With DFT-LDA, we obtain for AuCrO2 in C2/m, No. 12 (remark: doubtful: it includes the strain energy of another functional's geometry) a formation enthalpy of -1.52 eV atom⁻¹.
Calculations on ScVSi2 in Pmma, No. 51 with PW91 (remark: doubtful: it includes the strain energy of another functional's geometry) yield a formation enthalpy of -0.31 eV atom⁻¹.